According to HSE06 on r2SCAN geometries, an In atom (neighbours O at 2.10, 2.11, 2.12, 2.15 and 2.21 Å; nearest metal Ga at 3.00 Å; 2.42 Å from the defect) at an O vacancy (charge +1; the missing O was bonded to 2 In and 2 Zn; nearest metals In at 2.1 Å, Zn at 2.4 Å, In at 2.4 Å, Zn at 2.8 Å and Zn at 3.8 Å) in non-crystalline InGaZnO4 (remark: a learned potential made the glass; it may ionize in a larger cell; this form is never the stable one in HSE06) has a local s spin magnetization inside the PAW sphere of 0.007 electrons, a p-orbital spin population in the atom's PAW sphere of 0.003 electrons and a local d spin magnetization in the PAW sphere of 0.002 electrons.